Simulation summary

HSE06 ΔSCF run on SiO2/Si(001) under 1.5% biaxial compressive strain, Si atom (bonded to 1 H at 1.52 Å and 4 O at 1.70 to 1.72 Å; bonded to the added H; 5.4 Å into the amorphous SiO2 from the interface) at interstitial H (charge -1; 5.1 Å into the amorphous SiO2 from the interface) in a stack (remark: atoms' shifts narrowly missed their lab check; one small model of the interface; the frozen core made Si's shifts 12% too large in test molecules) finished: Si 2p core-level shift relative to the same atom in the defect-free structure = -2.23 eV